Computed values

Crystal, Symmetry, Case, Functional, Remark, Result
Cd3MnS3Se, #38, ε_biax = +1% in the (001) plane, MACE-MPA-0 (machine-learned potential), -, total energy per atom referenced to zero strain 0.609 meV/atom; average of the two in-plane principal stresses (tension taken as positive) 0.371 GPa
Ba2InBiO6, #123, "ordered, space group P4/mmm, 33% unlike pairs", PBE0-1/3, doubtful: it includes the strain energy of another functional's geometry, ΔE relative to the Fm-3m configuration 36.14 meV/atom
C7H4BrNO, P21, at 4 GPa, evGW0@r2SCAN, -, calculated energy band gap 4.80 eV
HgBe3S3Te, R3m, -, DFT-r2SCAN, -, ρ 4.878 g/cm³; average nearest-neighbor distance ⟨d_NN⟩ 2.217 Å; cell length a 3.384 Å; c lattice constant 46.48 Å; avg. NN distance at the Be site (4 neighbors) 2.123 Å
Ca2Li4Zn3Ga, P-4m2, -, MACE-MPA-0 (machine-learned potential), -, modulus of rigidity (Hill average) 10.35 GPa; polycrystalline Young's modulus (Hill) 27.64 GPa; stiffness matrix element C11 35.51 GPa; stiffness matrix element C12 20.53 GPa; stiffness matrix element C13 26.00 GPa; stiffness matrix element C33 38.46 GPa
MgZnSeTe, #160, -, DFT-HSE06, -, calculated energy band gap 1.46 eV
TaTi2Si3C6, #156, -, DFT-r2SCAN, -, mean atomic volume 11.9 Å3/atom
Co3Pb, Cmcm, -, DFT-r2SCAN, doubtful: it relaxed to a cell whose proportions differ from the given one's by over 8%, mean atomic volume 14.8 Å3/atom
V4AuAlSi2, #187, -, DFT-HSE06, -, density of electronic states g(E) within roughly 0.2 eV on either side of the Fermi level 0.356 states/eV per atom; modulus of rigidity (Hill average) 50.59 GPa; polycrystalline Young's modulus (Hill) 135.6 GPa; stiffness matrix element C11 174.5 GPa; stiffness matrix element C12 118.3 GPa; stiffness matrix element C13 115.1 GPa
Zr2NbCo2, #71, -, DFT-r2SCAN, -, mean atomic volume 16.8 Å3/atom
RbKLiSb, #187, -, SevenNet-l3i5 (machine-learned potential), -, compression modulus 16 GPa
Ta3TiMn8In4, #221, -, PBEsol+DMFT, -, largest paramagnetic-state d-shell local moment at long times 1.416 μB; largest unscreened (instantaneous) d-shell local moment 2.384 μB; m*/m_band 2.772
TeAs2, #164, under uniaxial strain of -0.75% in the [1-100] direction, rev-vdW-DF2, -, mean atomic volume 25.0 Å3/atom
NaPbCoH6, F-43m, -, RS-DDH, -, calculated min. direct gap 3.044 eV
ReMoPSb3, #8, -, MACE-MPA-0 (machine-learned potential), -, mean atomic volume 19.3 Å3/atom
manganese monotelluride, #87, at the lattice parameters of NiTe, DFT-HSE06, -, magnetic moment 2.12 μB per atom
Cd5S4Se, #87, under uniaxial strain of +2% in the [001] direction, mBJ, -, calculated energy band gap 1.37 eV
Ag2CdGeSe2Te2, Fmm2, -, DFT-r2SCAN, -, calculated energy band gap 0.00 eV
B4N3P, Amm2, -, DFT-PBEsol, -, formation enthalpy -0.63 eV/atom
CsCl-type caesium bromide, -, ε_biax = -0.8% in the (110) plane, DFT-PBEsol, doubtful, harmonic average of the effective mass of holes over crystal directions 1.013 m_0
V2Nb7, C2/m, at 2 GPa, DFT-r2SCAN, -, density of electronic states g(E) within roughly 0.2 eV on either side of the Fermi level 1.510 states/eV per atom
Rb2CaCl2Br2, #139, -, DFT-HSE06, doubtful: it includes the strain energy of another functional's geometry, formation enthalpy -2.20 eV/atom
Ni7Co, #166, -, AM05, doubtful: it includes the strain energy of another functional's geometry, formation enthalpy 0.11 eV/atom
Ag7Ni2, I4/mmm, -, EAM (force field), without LO-TO splitting, highest Γ-point phonon frequency 205 cm⁻¹
BaSn2Te3, #164, "ordered, space group P-3m1, 17% unlike pairs", DFT-PBEsol, -, energy per atom referenced to the P-3m1-ordered phase with 33% unlike pairs -12.65 meV/atom
carbon dioxide, #167, at p = 4 GPa, rVV10, -, softest optical mode frequency at q = 0 (negative if unstable) 57.63 cm⁻¹
Nb3CAs, #63, -, r2SCAN+SOC, -, mean atomic volume 14.9 Å3/atom
Mg3Cd3Se5Te, #156, -, DFT-PBEsol, -, harmonic average of the effective mass of holes over crystal directions 0.299 m_0
niobium(IV) selenide, #194, under uniaxial strain of +1.5% in the [1-100] direction, vdW-DF-cx, -, density of electronic states g(E) within roughly 0.4 eV on either side of the Fermi level 0.636 states/eV per atom
CdZn3Se4, #121, -, MACE-MPA-0 (machine-learned potential), -, mean atomic volume 25.2 Å3/atom
SiSb2Te4, #166, "ordered, space group R-3m, 20% unlike pairs", DFT-r2SCAN, -, density of electronic states g(E) within roughly 0.4 eV on either side of the Fermi level 0.366 states/eV per atom
Hf3CuCo2, #164, -, PET-OMat-S (machine-learned potential), -, compression modulus 145 GPa